Simulation summary

TASK on r2SCAN geometries run on SnO2 (P42/mnm) with Nb on 6.25% of the Sn sites (1.7×10²¹ cm⁻³), periodic array of neutral dopants, at the undoped r2SCAN lattice, no spin-orbit coupling (remark: not checked against measurements; dopant states pin the Fermi level, so the carrier count is an estimate) finished: majority-spin energy shift due to doping of the lowest-lying state of the split conduction band bottom = 0.191 eV, lowest majority-spin CBM sublevel spectral weight = 80 %, energy change from undoped to doped crystal for the second-lowest majority-spin sublevel of the conduction band minimum = 0.400 eV, spectral weight of the second-lowest level into which the conduction band edge splits (majority spin) = 12 %
LAK on r2SCAN geometries run on 1.85 at.% P-substituted Ge (Fd-3m, impurity density 8.1×10²⁰ cm⁻³), periodically doped with neutral impurities, r2SCAN cell parameters from before doping, excluding SOC, CB edge read at the L point (remark: not checked against measurements) finished: doping-induced shift of the lowest level of the split conduction band edge = -0.149 eV, spectral weight (split conduction band edge, lowest level) = 88 %, energy of the second-lowest split conduction-band-edge level in the doped crystal relative to the undoped edge = 0.436 eV, unfolding weight of the second CBM sublevel in order of increasing energy = 11 %
LAK on r2SCAN+rVV10 geometries run on 2H-WS2 (space group P63/mmc) with Br replacing 1.56% of the S atoms (5.7×10²⁰ cm⁻³), bulk layered host at its undoped r2SCAN+rVV10 lattice constants, regularly spaced neutral dopants, without spin-orbit effects (remark: not checked against measurements; its carriers are neither clearly free nor bound; the conduction band edge is ill-defined) finished: majority-spin energy shift due to doping of the lowest-lying state of the split conduction band bottom = -0.227 eV, lowest majority-spin CBM sublevel spectral weight = 22 %, energy change from undoped to doped crystal for the second-lowest majority-spin sublevel of the conduction band minimum = -0.108 eV, spectral weight of the second-lowest level into which the conduction band edge splits (majority spin) = 30 %, shift on doping of the third-lowest level into which the conduction band edge splits (majority spin) = -0.057 eV, spectral weight of the third-lowest level into which the conduction band edge splits (majority spin) = 24 %
HSE06 on r2SCAN geometries run on Sb-doped ZnO (P63mc, 2.78% of Zn sites substituted, 1.2×10²¹ cm⁻³), ordered doping, neutral 3m-symmetry centers, lattice parameters constrained to undoped r2SCAN values, excluding spin-orbit coupling (remark: not checked against measurements; another form is close in energy, and other methods may prefer it) finished: doping-induced shift of the lowest level of the split conduction band edge = -1.967 eV, spectral weight (split conduction band edge, lowest level) = 23 %, energy of the second-lowest split conduction-band-edge level in the doped crystal relative to the undoped edge = 0.289 eV, unfolding weight of the second CBM sublevel in order of increasing energy = 74 %
DFT (r2SCAN) run on SiC (polytype 3C, space group F-43m, dopant As, C-site dopant occupancy 3.12%, concentration 1.5×10²¹ cm⁻³), periodic charge-neutral doping, pristine r2SCAN lattice constants, SOC not included (remark: not checked against measurements) finished: doping-induced shift of the lowest level of the split conduction band edge = -0.384 eV, spectral weight (split conduction band edge, lowest level) = 33 %, energy of the second-lowest split conduction-band-edge level in the doped crystal relative to the undoped edge = 0.031 eV, unfolding weight of the second CBM sublevel in order of increasing energy = 66 %
TASK on r2SCAN geometries run on Ge-substituted GaAs (F-43m, 3.12% Ge occupancy on the Ga site, 6.9×10²⁰ cm⁻³), periodic charge-neutral doping, pristine r2SCAN lattice constants, SOC not included (remark: not checked against measurements; its carriers are neither clearly free nor bound; the conduction band edge is ill-defined) finished: doping-induced shift of the lowest level of the split conduction band edge = -0.317 eV, spectral weight (split conduction band edge, lowest level) = 49 %, energy of the second-lowest split conduction-band-edge level in the doped crystal relative to the undoped edge = 0.086 eV, unfolding weight of the second CBM sublevel in order of increasing energy = 48 %
TASK on r2SCAN geometries run on 1.85 at.% N-substituted Si (Fd-3m, impurity density 9.2×10²⁰ cm⁻³), ordered doping, neutral 3m-symmetry centers, lattice parameters constrained to undoped r2SCAN values, excluding spin-orbit coupling (remark: not checked against measurements; another form is close in energy, and other methods may prefer it) finished: majority-spin energy shift due to doping of the lowest-lying state of the split conduction band bottom = -0.055 eV, lowest majority-spin CBM sublevel spectral weight = 70 %, energy change from undoped to doped crystal for the second-lowest majority-spin sublevel of the conduction band minimum = 0.382 eV, spectral weight of the second-lowest level into which the conduction band edge splits (majority spin) = 21 %
LAK on r2SCAN geometries run on heavily aluminum-doped germanium (Fd-3m, 3.12% of sites substituted, 1.4×10²¹ cm⁻³), periodically doped with neutral impurities, r2SCAN cell parameters from before doping, excluding SOC, CB edge read at the L point (remark: not checked against measurements) finished: doping-induced shift of the lowest level of the split conduction band edge = 0.061 eV, spectral weight (split conduction band edge, lowest level) = 74 %, energy of the second-lowest split conduction-band-edge level in the doped crystal relative to the undoped edge = 0.392 eV, unfolding weight of the second CBM sublevel in order of increasing energy = 19 %
DFT (r2SCAN) run on SiGe (F-43m) with N on 6.25% of the Ge sites (1.5×10²¹ cm⁻³), ordered alloy, periodic array of neutral dopants, at the undoped r2SCAN lattice, site symmetry 3m, no spin-orbit coupling (remark: not checked against measurements; another form is close in energy, and other methods may prefer it) finished: shift due to doping of the lowest-lying minority-spin state of the split conduction band minimum (CBM) = -0.197 eV, spectral weight of the lowest level of the split conduction band edge (minority spin) = 51 %, minority-spin CB edge shift (doped − undoped), second-lowest split level = 0.206 eV, spectral weight of the second-lowest-energy component of the split conduction band minimum in the minority-spin channel = 31 %
DFT (r2SCAN) run on Ge (Fd-3m) with Ga on 0.781% of the Ge sites (3.4×10²⁰ cm⁻³), periodic array of neutral dopants, at the undoped r2SCAN lattice, no spin-orbit coupling, conduction band edge taken at L (remark: not checked against measurements) finished: doping-induced shift of the lowest level of the split conduction band edge = 0.019 eV, spectral weight (split conduction band edge, lowest level) = 75 %, energy of the second-lowest split conduction-band-edge level in the doped crystal relative to the undoped edge = 0.066 eV, unfolding weight of the second CBM sublevel in order of increasing energy = 21 %
DFT (r2SCAN) run on Se-substituted GaAs (F-43m, 3.7% Se occupancy on the As site, 8.1×10²⁰ cm⁻³), periodic charge-neutral doping, pristine r2SCAN lattice constants, SOC not included (remark: not checked against measurements) finished: doping-induced shift of the lowest level of the split conduction band edge = -0.137 eV, spectral weight (split conduction band edge, lowest level) = 89 %, energy of the second-lowest split conduction-band-edge level in the doped crystal relative to the undoped edge = 0.341 eV, unfolding weight of the second CBM sublevel in order of increasing energy = 10 %
DFT (r2SCAN) run on 4H polytype of SiC (P6₃mc) with tellurium substituted for 2.78% of its silicon atoms (1.3×10²¹ dopants per cm³), neutral impurity under periodic boundary conditions, cubic-like (k) site surrounded by 4 C, site-symmetry group m (Cs), cell held at the undoped r2SCAN lattice, without spin-orbit coupling (remark: not checked against measurements; another form is close in energy, and other methods may prefer it; the conduction band edge is ill-defined) finished: doping-induced shift of the lowest level of the split conduction band edge = -0.821 eV, spectral weight (split conduction band edge, lowest level) = 39 %, energy of the second-lowest split conduction-band-edge level in the doped crystal relative to the undoped edge = 0.244 eV, unfolding weight of the second CBM sublevel in order of increasing energy = 49 %
LAK on r2SCAN geometries run on Te-doped GaN (P63mc, 6.25% of N sites substituted, 2.7×10²¹ cm⁻³), periodic charge-neutral doping, pristine r2SCAN lattice constants, SOC not included (remark: not checked against measurements; its carriers are neither clearly free nor bound; the conduction band edge is ill-defined) finished: doping-induced shift of the lowest level of the split conduction band edge = -0.831 eV, spectral weight (split conduction band edge, lowest level) = 50 %, energy of the second-lowest split conduction-band-edge level in the doped crystal relative to the undoped edge = 0.933 eV, unfolding weight of the second CBM sublevel in order of increasing energy = 35 %
HSE06 on r2SCAN geometries run on InGaZnO4:Ta (R3m, 25% substitution on the In site, [Ta] = 3.1×10²¹ cm⁻³), crystalline, separate Ga and Zn layers, periodic dopants (q = 0), undoped r2SCAN cell, w/o SOC (remark: not checked against measurements) finished: majority-spin energy shift due to doping of the lowest-lying state of the split conduction band bottom = -0.344 eV, lowest majority-spin CBM sublevel spectral weight = 77 %, energy change from undoped to doped crystal for the second-lowest majority-spin sublevel of the conduction band minimum = 0.486 eV, spectral weight of the second-lowest level into which the conduction band edge splits (majority spin) = 21 %
HSE06 on r2SCAN geometries run on SiC (polytype 3C, space group F-43m, dopant N, Si-site dopant occupancy 6.25%, concentration 3.0×10²¹ cm⁻³), ordered doping, neutral 3m-symmetry centers, lattice parameters constrained to undoped r2SCAN values, excluding spin-orbit coupling (remark: not checked against measurements) finished: shift due to doping of the lowest-lying minority-spin state of the split conduction band minimum (CBM) = 0.066 eV, spectral weight of the lowest level of the split conduction band edge (minority spin) = 22 %, minority-spin CB edge shift (doped − undoped), second-lowest split level = 0.315 eV, spectral weight of the second-lowest-energy component of the split conduction band minimum in the minority-spin channel = 64 %
DFT (r2SCAN) run on Si3Ge (P-4m2) with N on 6.25% of the Ge sites (7.5×10²⁰ cm⁻³), ordered alloy, periodic array of neutral dopants, at the undoped r2SCAN lattice, site symmetry m, no spin-orbit coupling (remark: not checked against measurements; another form is close in energy, and other methods may prefer it) finished: shift due to doping of the lowest-lying minority-spin state of the split conduction band minimum (CBM) = -0.103 eV, spectral weight of the lowest level of the split conduction band edge (minority spin) = 69 %, minority-spin CB edge shift (doped − undoped), second-lowest split level = 0.208 eV, spectral weight of the second-lowest-energy component of the split conduction band minimum in the minority-spin channel = 17 %